Calculated properties

r²SCAN+rVV10 gives a 6-layer stack of MoS2 in AbA CaC AbA CaC AbA BcB stacking (sites lettered from the bottom, anions in capitals) (remark: not checked against measurements) a share of the conduction band minimum on layer 5 from the bottom of 0.00 % and a share of the conduction band minimum on layer 6 from the bottom of 0.00 %.